Computed values

formula & system & theory & remark & result \\
\hline
gaseous SnH2(NHMe2) & name: (dimethylamine)dihydridotin & CCSD(T)//ωB97X-D3(BJ) & not checked against measurements & vertical IE 7.64 eV; adiabatic ionization energy (AIE) 7.13 eV; EA_ad (anion is a loosely bound fragment complex) 0.42 eV; E(neutral) − E(anion) at the optimised anion geometry (weakly bound fragments) 1.43 eV \\
a-InZnO (In:Zn = 2:1) & Zn atom (bonded to 4 O at 1.95 to 2.05 Å) (the higher in coupling of 2 such), undefected host, quenched structure no. 1 & LAK on r2SCAN geometries & such values missed their lab check; a learned potential made the glass & QCC C_Q for Zn-67 20.0 MHz \\
H-terminated Co(0001) with one H atom in every fcc hollow & H2 adsorbed, 0.84 nm² surface unit cell & transition-state theory on r2SCAN+rVV10 & not checked against measurements & log10 of the prefactor of molecular desorption in s⁻¹ at 250 °C 11.3; log10 of the molecular desorption rate constant in s⁻¹ at 150 °C 11.8; log10 of the molecular desorption rate constant in s⁻¹ at 250 °C 11.7; log10 of the molecular desorption rate constant in s⁻¹ at 350 °C 11.6; log10 of the molecular desorption rate constant in s⁻¹ at 450 °C 11.6 \\
H interstitial near the SiO2–Si(111) interface & 0.1 Å from interface 2 in a-SiO2, bonded to 2 Si for q = +1 and to 1 Si for q = -1 & r²SCAN & one site in one model; a metastable level in HSE06; the same calculation in HSE06 missed its lab check & (+1/0) charge transition level above the Si VBM 0.66 eV; (0/-1) charge transition level above the Si VBM 0.60 eV \\